DFT results

* Sn₂PbBi₂ (I4/mmm), on the lattice of Sn2HgBi2: r²SCAN+SOC (remark: doubtful) density of states within about 0.2 eV of the Fermi level 0.473 states/eV per atom
* CsHg₂P (I4₁/amd): rSCAN density of states within about 0.2 eV of the Fermi level 0.585 states/eV per atom
* Nb₈Mn (Fmmm), at 4 GPa: DFT (r2SCAN) density of states within about 0.2 eV of the Fermi level 1.081 states/eV per atom
* Mn₂CoZnC (P4/mmm): DFT-LDA density of states within about 0.2 eV of the Fermi level 0.941 states/eV per atom, spin polarisation near the Fermi level -8.28 %, largest spin moment on one atom 1.471 μB
* YFeCo (Imma): DFT (PBEsol) density of states within about 0.2 eV of the Fermi level 0.973 states/eV per atom, spin polarisation near the Fermi level -38.12 %, largest spin moment on one atom 2.084 μB
* IrCuAl2 (Cmme), -2.4% uniaxial strain along [010], other dimensions held: DFT-LDA density of states within about 0.2 eV of the Fermi level 0.087 states/eV per atom
* L12 Ni3Sn (Pm-3m), +2.4% uniaxial strain along [001], other dimensions held: DFT (r2SCAN) (remark: doubtful: the average over energy may be far from the value at the Fermi level itself, and can even change the other way) density of states within about 0.2 eV of the Fermi level 0.692 states/eV per atom
* Ti₂TaV₃C₄ (P3̄m1), at 12 GPa: mBEEF density of states within about 0.2 eV of the Fermi level 0.437 states/eV per atom, spin polarisation near the Fermi level 17.60 %, largest spin moment on one atom 1.033 μB
* La3SnN2 (I4/mmm): DFT (r2SCAN) density of states within about 0.2 eV of the Fermi level 0.500 states/eV per atom
* CrMoO₆ (P4/mmm), at 5 GPa: DFT-LDA density of states within about 0.2 eV of the Fermi level 0.473 states/eV per atom
* AgAl₄ (R3̄m), -1.2% uniaxial strain along [1-100]: HISS density of states within about 0.2 eV of the Fermi level 0.240 states/eV per atom, energy relative to the unstrained cell 1.331 meV/atom, uniaxial stress, positive in tension -1.777 GPa
* Ba₂RuZnO₆ (I4/mmm), on the lattice of Sr2RuZnO6: r²SCAN+D3(BJ)-ATM density of states within about 0.2 eV of the Fermi level 0.477 states/eV per atom, spin polarisation near the Fermi level 100 %, largest spin moment on one atom 1.146 μB
* Pt₆ZnSb (P4/mmm), -1.2% biaxial strain in the (001) plane: TM density of states within about 0.2 eV of the Fermi level 0.529 states/eV per atom
* Ti₂ZrRuN₄ (P6̄m2), at 3 GPa: r²SCAN+SOC density of states within about 0.2 eV of the Fermi level 0.712 states/eV per atom
* Sn2Te2Se (Cmc21), -2.25% uniaxial strain along [100]: DFT (r2SCAN) density of states within about 0.2 eV of the Fermi level 0.439 states/eV per atom
* AuRh₇ (Fm3̄m): OFR2 density of states within about 0.2 eV of the Fermi level 1.660 states/eV per atom
* Ce₂N₂Cl₅ (Cmmm): GAM density of states within about 0.2 eV of the Fermi level 1.175 states/eV per atom
* V₃RhPt₄ (Amm2), at 4 GPa: DFT (r2SCAN) density of states within about 0.2 eV of the Fermi level 0.971 states/eV per atom
* Nb₄ZnSnC₂ (P6̄m2): SCAN density of states within about 0.2 eV of the Fermi level 0.501 states/eV per atom
* La₂Ni₄Sb₂CN (C2/m), +1.5% uniaxial strain along [010]: DFT (r2SCAN) density of states within about 0.2 eV of the Fermi level 0.675 states/eV per atom, energy relative to the unstrained cell 1.387 meV/atom, uniaxial stress, positive in tension 1.789 GPa
* V₂SiGe (Pmc2₁), on the lattice of Ti2SiGe: DFT (PBEsol) density of states within about 0.2 eV of the Fermi level 1.098 states/eV per atom
* Sn6SiC (P3m1): hybrid DFT (HSE06) density of states within about 0.2 eV of the Fermi level 0.167 states/eV per atom
* VNi5Cu2 (I4/mmm): PBEsol+SOC density of states within about 0.2 eV of the Fermi level 0.713 states/eV per atom
* TiNi₄Al₅ (P4/mmm), +2% biaxial strain in the (001) plane: TPSS density of states within about 0.2 eV of the Fermi level 0.497 states/eV per atom, energy relative to the unstrained cell 6.217 meV/atom, mean in-plane stress, positive in tension 4.020 GPa